DFT results

* CaAuSb (space group P6$_3$mc, no. 186): PET-OMat-S (machine-learned potential) elastic stiffness constant C$_{44}$ 25.48 GPa, isotropic Poisson ratio (VRH) 0.276, speed of sound (longitudinal, polycrystalline) 3.134 km/s, v$_t$ (polycrystal) 1.744 km/s, θ$_D$ from the mean sound velocity 196.6 K